First-principles data

CaF2-type PtGa₂ | rSCAN | mean density of states in a window of roughly ±0.2 eV centred on EF 0.350 states/eV per atom | avg. Fermi velocity vF 11.45 10⁵ m/s
GaP | DFT-PBEsol | mass density 4.167 g/cc | average nearest-neighbor distance 2.353 angstrom | unit-cell parameter a 5.435 angstrom | mean P-site bond distance (CN = 4) 2.353 angstrom [experiment: density 4.133 g/cm³ (single crystal), a = 5.45 Å (zincblende, table headed low temperature)]
monoclinic ordered In₀.₆₂₅Al₀.₃₇₅N (C2/m), C2/m order with 58% unlike pairs | vdW-DF2 (remark: doubtful: it includes the strain energy of another functional's geometry) | energy relative to the C2/m ordering with 50% unlike pairs -37.83 meV atom⁻¹
orthorhombic HfGe₂NbO₈ (Pmm2) | DFT-PBE (remark: doubtful) | mean density of states in a window of roughly ±0.4 eV centred on EF 0.204 states/eV per atom
monoclinic ordered Hg₀.₃₇₅Zn₀.₆₂₅S (Pm), +1% uniaxial strain along [010] | DFT (LDA) | volume per atom 20.8 Å³ per atom
orthorhombic ZrV₂TaSi₈ (C222) | PET-OMat-S (machine-learned potential) | formation enthalpy -0.43 eV per atom
tetragonal La₂Sc₂PbSi (I4mm), on the lattice of La2Sc2GeSi | DFT-PBE | mean density of states in a window of roughly ±0.2 eV centred on EF 1.238 states/eV per atom
cubic Ta₃Al (Pm3̄n) | DFT-PBE | mean density of states in a window of roughly ±0.2 eV centred on EF 1.408 states/eV per atom
orthorhombic MnNi₃ (Pmmm) | DFT-PBE | avg. Fermi velocity vF 2.083 10⁵ m/s | DOS spin polarization near EF -23.85 % | maximum spin magnetic moment on a single atom 3.158 Bohr magnetons [experiment: MnNi3 (Cu3Au type, ordered, Pm-3m): ordered moment 3.18 μB (for Mn, 298 K, neutron diffraction)]
GeSb2Se4, sheet | HSEsol | theoretical band gap 0.27 eV
tetragonal Pb₉TiO₁₁ (P4) | hybrid DFT (HSE06) | theoretical lowest direct bandgap 2.697 eV
rhombohedral Nb₄VC₅ (R3̄m), at 6 GPa | PBE+SOC | mean density of states in a window of roughly ±0.2 eV centred on EF 0.416 states/eV per atom